According to HSE06-D3(BJ)//r2SCAN+rVV10, the reaction O-H* + Si(NCO)4 → O-Si(NCO)3* + HNCO at a full inhibitor layer of (dimethylamino)trimethylsilane (bound by SiMe3(NMe2) + H* → SiC3H9* + C2H7N; 0.7 per nm²) on methylated amorphous SiO2 (a model of SiOCH), with 2.8 Si-CH3 and 1.4 OH per nm² (1.45 nm² cell) (remark: not checked against measurements; one patch of a glass that a learned potential made; the slab may have a lower form) has a transition-state energy (relative to the separated reactants) of 1.06 eV, an activation barrier (from the adsorbed state) of 1.91 eV, a shift of the transition-state energy by the inhibitor (inhibited less uninhibited surface, each at its best site) of 0.59 eV, a reaction energy (from the separated reactants to the adsorbed products) of -0.64 eV and a reaction energy (from the separated reactants to the separated products) of -0.26 eV.
At the r2SCAN+rVV10 level, the reaction [C4H9S]* + Ru(tmm)(CO)3 → [C4H9S]Ru(tmm)(CO)2* + CO (Ru(tmm)(CO)3 = tricarbonyl(trimethylenemethane)ruthenium) at a full inhibitor layer of butanethiol (bound by BuSH → C4H9S* + ½ H2; 5.0 per nm²) on Mo(110), with half a layer of O in threefold hollows (2×1) (1.82 nm² cell) (remark: not checked against measurements; from a constrained structure, not a true saddle) shows a transition-state energy (relative to the separated reactants) of 2.67 eV and an activation barrier (from the adsorbed state) of 3.23 eV.
According to transition-state theory on HSE06-D3(BJ)//r2SCAN+rVV10, the reaction O-H* + Ru(PhEt)(Et-chd) → O-Ru(Et-chd)(PhEt·H)* (Ru(PhEt)(Et-chd) = (1-ethyl-1,4-cyclohexadiene)(ethylbenzene)ruthenium) on amorphous Si₂N₂O substrate exposing 1.7 NH₂, 3.4 OH and 3.4 NH sites per square nanometer (1.18 nm² surface unit cell, gas-phase pressure of 10 Pa) (remark: r2SCAN+rVV10 missed its lab check on sticking probabilities; a higher saddle may lie on the way; a lower path may exist; an unconfirmed saddle; crowded by its periodic images; from a constrained structure, not a true saddle; its edge-sharing tetrahedra may be unusually reactive; one patch of a glass that a learned potential made; the product can fall back, so it assumes a further step that takes 1 s; the slab has a lower form; with estimated vibrations) has a log10 of the net rate per site in s⁻¹, ignoring competing reactions (150 °C) of -19.3, a log10 of the net rate per site in s⁻¹, ignoring competing reactions (250 °C) of -18.7, a log10 of the net rate per site in s⁻¹, ignoring competing reactions (350 °C) of -18.3 and a log10 of the net rate per site in s⁻¹, ignoring competing reactions (450 °C) of -18.0.
According to transition-state theory on r2SCAN+rVV10, the reaction [C4H9S]* + Hf(MeCp)2Me(OMe) → Me* + [C4H9S]Hf(MeCp)2(OMe) (Hf(MeCp)2Me(OMe) = methoxo(methyl)bis(methylcyclopentadienyl)hafnium) at a full inhibitor layer of butanethiol (bound by BuSH → C4H9S* + ½ H2; 6.1 per nm²), less one molecule per cell, on bare W(110) (1.48 nm² cell, gas at 10 Pa) (remark: not checked against measurements; from a constrained structure, not a true saddle; the final products' energy is unknown; the reference layer relaxed to a lower form; with estimated vibrations) has a log10 of the net rate per site in s⁻¹, ignoring competing reactions (150 °C) of -56.2, a log10 of the net rate per site in s⁻¹, ignoring competing reactions (250 °C) of -46.5 and a log10 of the net rate per site in s⁻¹, ignoring competing reactions (350 °C) of -39.8.